First-principles data

Formula, Symmetry, System, Functional, Computed smallest direct gap [eV]
In5GaN6, P3m1, -1% axial strain in the [0001] direction, hybrid DFT (HSE06), 0.783